Task: estimate the DFT (PBEsol) result for a neutral vacant O site (Va_O) in PbSb2O6-type SrSb2O6 in #162 (27-atom host supercell).
Answer: greatest distance moved by any host atom 0.174 Å

Task: estimate the DFT (PBE) result for a neutral W self-interstitial (W_i) in LiAlW2O8 in #3 (24-atom host supercell).
Answer: greatest distance moved by any host atom 2.737 Å

Q: What does PBE+D3(BJ) give for a neutral H interstitial in WS2 in P63/mmc (24-atom cell)?
A: The greatest distance moved by any host atom is 0.086 Å.

Q: What does DFT (PBE) give for neutral interstitial O (O_i) in Fe in #139 (32-atom host supercell)?
A: The greatest distance moved by any host atom is 0.153 Å.